Within WC, Ni4 Pt5 Ti1 (P4/mmm) is found to have a DOS within ~0.2 eV of EF of 1.442 states/eV per atom, a spin polarization near EF of -28.46 % and a maximum site-projected spin moment of 0.617 μ_B. Within DFT-LDA, Nb1 Ru4 Ta3 (I4/mmm) is found to have a DOS within ~0.2 eV of EF of 0.833 states/eV per atom. Within DFT-LDA, Ba2 Ga1 O4 (I4/mmm) is found to have a DOS within ~0.2 eV of EF of 1.263 states/eV per atom. Within DFT (PBEsol), Co1 In3 Ni2 (P3̄m1) is found to have a DOS within ~0.2 eV of EF of 0.721 states/eV per atom, a spin polarization near EF of -25.88 %, a maximum site-projected spin moment of 0.495 μ_B, a magnetocrystalline anisotropy per atom (positive favours an easy axis over an easy plane) of 0.001 meV per atom, a K_MCA (> 0 for an easy axis) of 0.013 MJ/m³ and a mL (most magnetic element) of 0.053 μ_B. Within optPBE-vdW, Sc1 Ta5 (Cmmm) (pressure: 1 GPa) is found to have a DOS within ~0.2 eV of EF of 1.391 states/eV per atom and a H − H(Cm) of -90.29 meV per atom. C1 In1 Nb3 (Cmcm) was studied in DFT (PBEsol), where its DOS within ~0.2 eV of EF equals 0.512 states/eV per atom. Within WC, ScAuPd (P4/mmm) is found to have a DOS within ~0.2 eV of EF of 0.589 states/eV per atom. Within r2SCAN meta-GGA, Al2 N2 Nb1 Zr3 (P3m1) is found to have a DOS within ~0.2 eV of EF of 0.457 states/eV per atom. MgSn3N (Pm-3m) was studied in DFT-LDA, where its DOS within ~0.2 eV of EF equals 0.885 states/eV per atom. Within HSE06 hybrid DFT, RhCoNi2Ag2 (Cm) is found to have a DOS within ~0.2 eV of EF of 0.389 states/eV per atom, a spin polarization near EF of -35.67 % and a maximum site-projected spin moment of 2.295 μ_B. TlPtBiO6 (P312) was studied in TM, where its DOS within ~0.2 eV of EF equals 0.174 states/eV per atom. Within AM05, antiperovskite Sc₃InN (Pm3̄m) is found to have a DOS within ~0.2 eV of EF of 0.487 states/eV per atom.